Crystal, System, Method, Remark, pK_a at 25 °C
acid dissociation [TeOF2(OH)3]⁻ ⇌ [TeO2F2(OH)2]²⁻ + H⁺ in aqueous solution, -, LC-ωPBE-D3(BJ)/SMD//B3LYP-D4 with no outer waters and a literature proton hydration energy, the same calculation in ωB97M-V/SMD missed its lab check; the method's mean absolute error on like measurements is 4.1 log units, 13.5
the aqueous equilibrium [TiCl3(OH)(H2O)2] ⇌ [TiOCl3(H2O)2]⁻ + H⁺, -, ωB97M-V/SMD//B3LYP-D4 with 12 explicit outer waters plus a DLPNO-CCSD(T) correction found without them, the same calculation in ωB97M-V/SMD missed its lab check; the method's mean absolute error on like measurements is 1.9 log units, -3.1
acid dissociation [Ti(C2O4)(OH)2(H2O)2] ⇌ [Ti(C2O4)(OH)3(H2O)]⁻ + H⁺ in water, "ligand, in any protonation state: oxalate", r2SCAN-D4/SMD//B3LYP-D4 with 12 explicit outer waters, the same calculation in ωB97M-V/SMD missed its lab check; the method's mean absolute error on like measurements is 2.6 log units, 2.5
dissociation of [CoF(H2O)5]⁺ into [CoF(OH)(H2O)4] and H⁺ in aqueous solution, -, PBE0-D3(BJ)/SMD//B3LYP-D4 with no outer waters and a literature proton hydration energy, the same calculation in ωB97M-V/SMD missed its lab check; the method's mean absolute error on like measurements is 4.1 log units, 13.4
acid dissociation [InCl3(H2O)3] ⇌ [InCl3(OH)(H2O)2]⁻ + H⁺ in water, -, DLPNO-CCSD(T)/CBS//B3LYP-D4 plus ωB97M-V/SMD solvation with no outer waters and a literature proton hydration energy, the same calculation in ωB97M-V/SMD missed its lab check; the method's mean absolute error on like measurements is 4.4 log units, 7.1
formation of [Ge(C3H2O4)(OH)3(H2O)]⁻ from [Ge(C3H3O4)(OH)3] and H2O in aqueous solution with release of H⁺, "ligand, in any protonation state: malonate", PBE0-D3(BJ)/SMD//B3LYP-D4 with no outer waters and a literature proton hydration energy, the same calculation in ωB97M-V/SMD missed its lab check; the method's mean absolute error on like measurements is 4.1 log units, 5.4
deprotonation of [Au(OH)(H2O)3]²⁺ in water to give [Au(OH)2(H2O)2]⁺ and H⁺, -, PBE0-D3(BJ)/SMD//B3LYP-D4 with 12 explicit outer waters, the same calculation in ωB97M-V/SMD missed its lab check; the method's mean absolute error on like measurements is 2.2 log units, -2.9
H⁺ release from [Fe(C6H5N3)(H2O)5]³⁺ to form [Fe(C6H5N3)(OH)(H2O)4]²⁺ in aqueous solution, "ligand, in any protonation state: benzotriazole", PBE0-D3(BJ)/SMD//B3LYP-D4 with no outer waters and a literature proton hydration energy, the same calculation in ωB97M-V/SMD missed its lab check; the method's mean absolute error on like measurements is 4.1 log units, -5.8